r2SCAN with HSE06 band edges + a polaron self-interaction correction gives a zinc dopant on a gallium site in ordered Ga0.125Al0.875N in Cm (an ordered alloy) (remark: this method missed its lab check on levels) a zero-phonon line for electron capture in charge state 0 of 3.98 eV, a relaxation energy for electron capture in charge state 0 of 0.53 eV, a ⟨ħω⟩ (e⁻ capture, initial q = 0) of 76 meV, a Huang–Rhys factor S (lower bound, electron capture, q = 0) of 6.9, a classical ΔE_b for nonradiative electron capture at charge 0 of 5.65 eV and a photoluminescence linewidth at 300 K for recombination of a conduction-band electron with the defect in charge state 0 of 0.50 eV.
PBE0-D3(BJ)//ωB97X-D3(BJ) gives the gas-phase DEA reaction TaO2Br + e⁻ → TaO2 + Br⁻ (remark: not checked against measurements) a thermodynamic energy threshold E_thr at 0 K of 0.63 eV.
r2SCAN ΔSCF predicts that an O atom (neighbours Ga at 1.94 Å (which has 4 O), In at 2.07 Å (4 O), In at 2.19 Å (6 O), In at 2.30 Å (6 O)) in a-InGaZnO (In:Ga:Zn = 3:1:1) (defect-free, quenched sample 2) (remark: not checked against measurements; a learned potential made the glass) has an O 1s core-level binding energy shift relative to the O average in the defect-free film of 0.94 eV.
r2SCAN-D4//ωB97X-D3(BJ) gives Cl atom elimination from NH2Cl upon gas-phase electron capture to leave the NH2⁻ anion (remark: not checked against measurements) a thermodynamic energy threshold E_thr at 0 K of 1.92 eV.
r2SCAN+rVV10 predicts that the reaction Al-O + H2 → Al-H + H-O of one molecule with one Al-O bond in a-Al2O3 (at one 1.79 Å bond picked as typical, with the attacked Al bonded to 5 O, and the leaving O to 3 Al at angles of 121° and 129° to the bond, at the transition state) (remark: a learned potential made the glass; the attacked bond doesn't fully break; a higher saddle may lie on the way) has an Al(attacked)–O(leaving) distance of 2.00 angstrom, an Al(attacked)–H(attacking, from the molecule) distance of 1.67 angstrom, a distance d(H–H) between the molecule's attacking atom and the atom being transferred of 1.81 angstrom and a distance of the transferred hydrogen atom from the leaving oxygen atom of 1.00 angstrom.
CCSD(T)//PBE0-D3(BJ) gives the gas-phase reaction Ta(NtBu)Br3 → Ta(NtBu)Br2 + Br a bond dissociation enthalpy (BDE) at 298 K of 409.5 kJ/mol.
r2SCAN predicts that one Sn atom dissolved in the fluorosilicate dielectric (SiOF) with 7% F (charge +1, mean over cells) (remark: not checked against measurements; the glass is a bond-switching model; a lower path may be missing) has a migration barrier over 10 Å from the lowest-energy site of 1.04 eV.
r2SCAN gives a complex of the nitrogen self-interstitial and a germanium dopant on a gallium site in wurtzite gallium mononitride in P6_3mc (charge 0, Cs symmetry) a N-N bond distance at the defect site of 1.432 angstrom and a total spin moment m_spin of 0 μB.
detailed balance with unit sticking on r2SCAN+rVV10//rev-vdW-DF2 predicts that CH3I on the Al/Ir-terminated (110) surface of IrAl (remark: the same calculation in rev-vdW-DF2 missed its lab check on binding energies) has a log10 k_des (s⁻¹) at 200 °C of 4.4, a log10 k_des (s⁻¹) at 300 °C of 6.2 and a log10 k_des (s⁻¹) at 400 °C of 7.5.
CCSD(T)//ωB97X-D3(BJ) predicts that the gas-phase DEA reaction AlH3(PH3) + e⁻ → AlH2(PH3) + H⁻ (remark: not checked against measurements) has a thermodynamic energy threshold E_thr at 0 K of 2.86 eV.
B2GP-PLYP-D3(BJ)//ωB97X-D3(BJ) predicts that gaseous SiH(NHMe) (name: hydrido(methylamido)silicon) (remark: not checked against measurements) has a vertical ionization potential of 8.55 eV and an IE_ad of 8.12 eV.
HSE06 ΔSCF on r2SCAN+rVV10 geometries predicts that an Al atom (bonded to 3 Cl, and to O of the surface) of intact adsorbed AlCl3 on amorphous SiO2 with 4.1 Si-CH3 per nm² (coverage 0.69 per nm²) (remark: not checked against measurements; one small patch, and a learned potential made the glass) has an Al 2p3/2 CLS relative to Al coordinated to 3 Cl in an isolated AlCl3 molecule of -2.56 eV.
r2SCAN+rVV10 predicts that an antipolar o-HfO2 (011) film (Pbca, freestanding, 3 cation layers thick) (indexed on a 10.0 × 5.2 × 5.0 Å cell, bare) (remark: not checked against measurements; the film left that phase as it relaxed, and what it became depends on the search) has a mean bond length in cation plane 1 from each surface, averaged over both sides of 2.072 angstrom and a mean bond length in cation plane 2 from each surface, averaged over both sides of 2.077 angstrom.
r2SCAN predicts that H at an interstitial site in amorphous InGaZnO4 formed by cooling at 3 K/ps (charge -1, with H bonded to Ga at 1.70 Å, Zn at 1.87 Å, and 2.30 Å from the nearest O) (remark: a learned potential made the glass; this method's wavenumbers just missed their lab check) has a largest harmonic wavenumber of the hydrogen vibrations of 1453 1/cm and a Bader net charge on hydrogen of -0.50 e.
harmonic transition-state theory on r2SCAN+rVV10//rev-vdW-DF2 predicts that the dissociation of adsorbed BN into adsorbed B and N on Al-terminated Al3Ta(110) (remark: the same calculation in rev-vdW-DF2 missed its lab check on barriers) has a log₁₀ of the forward rate constant k_f (s⁻¹) at 200 °C of -8.8, a log₁₀ of the forward rate constant k_f (s⁻¹) at 300 °C of -5.0, a log₁₀ of the forward rate constant k_f (s⁻¹) at 400 °C of -2.3 and a log10 of the backward rate constant in site⁻¹ s⁻¹ at 300 °C and unit coverages of 8.8.
r2SCAN+rVV10 gives the reaction Si-O + HCl → Si-Cl + H-O of one molecule with one Si-O bond in porous low-k organosilicate glass (SiCOH) with two methyl groups per three Si atoms (simulated as Si27C18O45H54) (at one 1.64 Å bond picked for a low transition state, with the attacked Si bonded to 3 O and 1 C, and the leaving O to 2 Si at an angle of 133° to the bond, with the molecule beside it, before it reacts) (remark: the glass is a bond-switching model) a Si(attacked)–O(leaving) distance of 1.65 angstrom, a distance between the attacked Si and the Cl of the molecule of 4.18 angstrom, a separation of the migrating hydrogen from the molecule-derived chlorine of 1.30 angstrom and a distance of the transferred hydrogen atom from the leaving oxygen atom of 1.87 angstrom.